Computed values

compound & space group & method & result & measured \\
\hline
L10 PtNi & - & PBEsol+SOC & net magnetization 0.4 μB per atom & PtNi (disordered, Fm-3m): saturation moment per atom = 0.25 μB (disordered, vibrating sample magnetometer) \\
SnPt$_{2}$Pu$_{2}$ & P4/mbm, #127 & HISS & computed E$_{g}$ 0.0 eV & - \\